First-principles data

r²SCAN ΔSCF on r²SCAN+rVV10 geometries run on (2×2)-O_fcc/Ir(111) at θ_O = 0.25, C atom (in C3H5O; bonded to O and C, and to O of the surface) of reacted EtCOOH (split into C3H5O (on Ir and O) and OH (on Ir)), 0.98 nm⁻² coverage (remark: not checked against measurements; other products may be lower) finished: C 1s binding energy shift relative to C bonded to 2 O and C in gas-phase propionic acid, after adding the work function of the adsorbate-free surface = -2.30 eV, initial-state part of the C 1s shift (relative to C bonded to 2 O and C in gaseous EtCOOH, after adding the adsorbate-free surface's work function) = 1.11 eV, final-state (screening) part of the C 1s shift (relative to C bonded to 2 O and C in gaseous EtCOOH, after adding the adsorbate-free surface's work function) = -3.41 eV
PBE0-D3(BJ)/SMD//B3LYP-D4 run on the aqueous cleavage of the Si-N bond of Si(OH)3-NHSiF3 (a cluster model of silicon nitride) by HF with H3O⁺, 3 further explicit waters, etchant at 1 mol/L, its parts already together, associative path (remark: this method missed its lab check; ωB97M-V's Si-N barriers are far below those from measured etch rates) finished: Gibbs free energy barrier at 25 °C (largest rise from the reactants or any preceding minimum) = 56.5 kJ/mol, log₁₀(k_TST/s⁻¹) per bond (25 °C, [preassociated etchant] = 1 M) = 2.9
optB88-vdW on rev-vdW-DF2 geometries run on clean Cu(111) single-crystal surface, ordered monolayer of the amine C18H39N (R-NH2 → RNH2*, R = octadecyl), 3.64 molecules per square nanometre, with 1 in the computational cell (remark: not checked against measurements) finished: reaction energy per molecule relative to the uncoated surface and gas-phase molecules (negative = favorable) = -2.69 eV
LDA run on polar orthorhombic (Pca21) HfO2, coherently strained (011) film, -1% biaxial, single ferroelectric domain, 1-axis long, 3-axis parallel to the fluorite-referenced polarization (remark: not checked against measurements) finished: elastic constant C44 = 97 GPa, elastic constant C55 = 107 GPa, elastic constant C66 = 151 GPa
PBEsol run on (310) twin boundary in NiSi with the MnP structure (remark: not checked against measurements) finished: grain boundary energy = 0.880 J/m2
rev-vdW-DF2 run on CH3C(O)CHC(CH2)O adsorbed on Co/Si-terminated CoSi(100) precovered with 15.4 Si per nm², 1.17 nm² cell (remark: the surface itself rearranges; an adsorbed state may be short-lived) finished: net Bader charge of the adsorbate = -2.54 e, adsorption-induced work function change = -0.27 eV, highest harmonic vibrational frequency of the adsorbate = 3045 1/cm
ωB97M(2)//PBE0-D3(BJ) run on the gas-phase reaction ReCp(C2Me2)(CO)2 → ReCp(CO)2 + butyne, C2Me2: 2-butyne, butyne: 2-butyne (remark: not checked against measurements) finished: bond dissociation enthalpy (BDE) at 298 K = 218.2 kJ/mol
r²SCAN+rVV10 run on free-standing (110) film of 11 cation layers cut from zinc blende (F-43m) GaN, indices based on a 4.5 × 4.5 × 4.5 Å unit cell, bare surfaces (remark: not checked against measurements) finished: average metal–nitrogen bond distance for surface N bonded to 3 cations = 1.88 angstrom, average Bader charge of 3-fold coordinated surface N = -1.52 e
HSE06 on r²SCAN geometries run on amorphous InGaZnO4 quenched at 270 K/ps, O atom (bonded to 1 In, 1 Ga and 1 Zn at 1.86 to 2.22 Å), quenched, defect-free, sample ID 7 (remark: such values missed their lab check; a learned potential made the glass) finished: nuclear quadrupole coupling constant C_Q of ¹⁷O = 4.11 MHz
LDA run on polar orthorhombic (Pca21) Hf0.5Zr0.5O2 with Al on 3.12% of the cation sites and Ta on 3.12% of the cation sites, stress-free, one quasi-random Hf15Zr15AlTaO64 cell, single domain, axis 1 the long one and 3 along the polarization as counted from fluorite (remark: not checked against measurements) finished: elastic constant C11 = 398 GPa, elastic constant C22 = 401 GPa, elastic constant C33 = 388 GPa, elastic constant C23 = 135 GPa, elastic constant C13 = 124 GPa, elastic constant C12 = 159 GPa
PBEsol on r²SCAN geometries run on hexagonal CSi [P6_3mc, #186], substitutional O on the C site at the (4,2) single Shockley stacking fault on the (0001) plane, 6H, Zhdanov sequence towards the Si face, q = 0 (remark: not checked against measurements; a lower structure may be missing) finished: ΔE_seg (site adjacent to the fault plane, nearest position, negative = segregation favored) = -0.274 eV, E_seg at the most stable site near the fault, negative for binding = -0.401 eV
scalar-relativistic PBE0 run on Rb–Pd pair (neutral atoms, isolated), lowest state found, E(AB) − E(A) − E(B) (remark: not checked against measurements) finished: potential energy of interaction with the atoms 0.3 Å apart = 10234.2 eV, potential energy of interaction with the atoms 0.35 Å apart = 6929.4 eV, potential energy of interaction with the atoms 0.4 Å apart = 4925.9 eV, potential energy of interaction with the atoms 0.45 Å apart = 3467.3 eV, potential energy of interaction with the atoms 0.5 Å apart = 2489.8 eV, potential energy of interaction with the atoms 0.6 Å apart = 1395.7 eV
HSE06 ΔSCF on r²SCAN geometries run on amorphous In-Ga-Zn oxide (In:Ga:Zn = 1:2:1), O atom (neighbours Ga at 1.88 Å (which has 4 O), Ga at 1.92 Å (5 O), Ga at 1.93 Å (4 O), Zn at 2.30 Å (5 O); 2.41 Å from the defect) at interstitial H (charge -1; as H on metal; nearest metals Ga at 1.7 Å, Zn at 1.7 Å, Ga at 2.5 Å, Zn at 2.7 Å and Ga at 3.0 Å) (remark: not checked against measurements; a learned potential made the glass; usually not the lowest form at this charge; includes a lasting rearrangement of the glass; without the cell's charged background, about 0.2 eV higher per unit of positive charge) finished: core-electron binding energy shift ΔCEBE of O 1s from the O mean in the defect-free film = 0.26 eV
HSE06 + one-dimensional multiphonon theory run on diamond (C), fluorine on a lattice site (F_{C}), total magnetization (μB): 2 for q = -1, 1 for q = -2 (remark: from an extrapolated curve; such values missed their lab check badly, and real capture can be far faster) finished: electron capture cross section by direct multiphonon emission at 300 K for the defect in charge state -1 = 3.1e-19 cm², electron capture cross section by direct multiphonon emission at 150 K for the defect in charge state -1 = 3.5e-20 cm², electron capture cross section by direct multiphonon emission at 450 K for the defect in charge state -1 = 7.9e-19 cm², C_n (300 K, direct multiphonon capture, defect charge q = -1 before capture) = 5.2e-12 cm³/s, E_σ for electron capture near 300 K, initial charge state q = -1 = 0.07 eV
r²SCAN-D4/SMD//B3LYP-D4 run on the aqueous reaction H2O2 + Zr(OH)3(OHf(OH)3) → Hf(OH)3(OOH) + Zr(OH)4, undissociated molecules at 1 mol/L in pure water, no explicit solvent (remark: checked against only a few measurements) finished: G(products) − G(reactants) at 25 °C = -1.1 kJ/mol
HSE06-D3(BJ) on r²SCAN+rVV10 geometries run on one NH3 molecule on free-standing monolayer h-BN with a triangular nine-atom hole (six B and three N) whose 9 rim atoms each carry one H (remark: r2SCAN+rVV10 missed its lab check on the few such cases measured; partly strain, at r2SCAN+rVV10's lattice constant) finished: permeation barrier height E(TS) − E(physisorbed) = 0.252 eV
HSE06 (partly with r²SCAN force constants) + T-matrix and Boltzmann transport run on AlN, lead on the aluminum site (Pb_{Al}), q = +1, without phonon-carrier scattering, orientational average (remark: the same calculation in r2SCAN missed its lab check on dopants that give free carriers; the defect's scattering is probably a little low; from a small supercell, whose images affect the defect strongly) finished: lattice thermal conductivity at 300 K for a defect concentration of 1 × 10¹⁷ cm⁻³ = 336 W/mK, lattice thermal conductivity at 300 K for a defect concentration of 1 × 10¹⁸ cm⁻³ = 313 W/mK, 300 K lattice thermal conductivity at a defect density of 1E19 cm-3 = 243 W/mK, lattice thermal conductivity at 300 K for a defect concentration of 1 × 10²⁰ cm⁻³ = 115 W/mK, phonon heat conductivity for 1 × 10²¹ defects per cubic centimeter at 300 K = 28.5 W/mK
ωB97M-V//ωB97X-D3(BJ) run on dissociative electron attachment to gas-phase MoOFCl yielding F⁻ and MoOCl (remark: not checked against measurements) finished: thermochemical onset at 0 K = 2.31 eV
B2GP-PLYP-D3(BJ)//ωB97X-D3(BJ) run on dissociative electron attachment to gas-phase GeH2F yielding H⁻ and GeHF (remark: not checked against measurements) finished: thermochemical onset at 0 K = 1.30 eV
r²SCAN on HSE06 geometries run on low quartz (O2Si), zirconium on the silicon site neighboring a silicon vacancy (Zr_{Si}–V_{Si}), charge -1, spin 1/2, about C1 symmetry, nucleus: Zr with 6 O at 1.96 to 2.42 Å, part of the defect, 2.42 Å from the atom with the most spin (remark: the isotropic part lacks core polarization; in a test radical the isotropic part was over 25% off the all-electron value) finished: Zr-91 spin-dipolar hyperfine constant A_dip (A∥ = A_iso + 2A_dip) = 0.39 MHz
transition-state theory with Eckart tunneling on r²SCAN-D4//ωB97X-D3(BJ) run on gas-phase silylation Si(CH3)3(N(CH3)2) + Si2H6 → CH3Si(CH3)2SiH3 + SiH3N(CH3)2 (remark: not checked against measurements) finished: log10 rate constant (cm3 molecule-1 s-1, 100 °C, high-P limit) = -41.5, log10 rate constant (cm3 molecule-1 s-1, 200 °C, high-P limit) = -36.2, log10 rate constant (cm3 molecule-1 s-1, 300 °C, high-P limit) = -32.7, log10 rate constant (cm3 molecule-1 s-1, 400 °C, high-P limit) = -30.2
transition-state theory on r²SCAN+rVV10 run on a-TiO2 with an OH site density of 4.1 sites/nm², tricarbonyl(trimethylenemethane)ruthenium adsorbed on a full inhibitor layer of pyridine (bound by pyridine + H* → C5H6N*; 1.4 per nm²), less one molecule per cell,, slab cell with a surface area of 1.46 nm² (remark: not checked against measurements; one patch of a glass that a learned potential made; with estimated vibrations) finished: Arrhenius activation energy of molecular desorption at 250 °C = 0.57 eV, log10 of the prefactor of molecular desorption in s⁻¹ at 250 °C = 17.6, base-10 logarithm of the rate constant for desorption of the intact molecule in s⁻¹ at 150 °C = 10.7, base-10 logarithm of the rate constant for desorption of the intact molecule in s⁻¹ at 250 °C = 12.0, base-10 logarithm of the rate constant for desorption of the intact molecule in s⁻¹ at 350 °C = 12.9
scalar-relativistic LDA run on an isolated pair of neutral F and As atoms, lowest electronic state found, relative to the separate atoms (remark: not checked against measurements) finished: potential energy of interaction with the atoms 0.15 Å apart = 9922.1 eV, potential energy of interaction with the atoms 0.2 Å apart = 5691.3 eV, potential energy of interaction with the atoms 0.25 Å apart = 3645.2 eV, potential energy of interaction with the atoms 0.3 Å apart = 2410.7 eV, potential energy of interaction with the atoms 0.35 Å apart = 1629.5 eV, potential energy of interaction with the atoms 0.4 Å apart = 1134.2 eV
transition-state theory on PBE0-D3(BJ) run on gas-phase reaction Ga(dmap) + H2O → Ga(OH) + Hdmap, dmap: 1-dimethylamino-2-propoxo (remark: not checked against measurements; the saddle lies below the separated products; the reactants first form a complex; the barrier from the reactants' complex may be much higher) finished: log10(k_obs/s⁻¹) under pseudo-first-order conditions, 100 Pa co-reactant, 200 °C = 3.7, log10(k_obs/s⁻¹) under pseudo-first-order conditions, 100 Pa co-reactant, 300 °C = 3.4, log10(k_obs/s⁻¹) under pseudo-first-order conditions, 100 Pa co-reactant, 400 °C = 3.2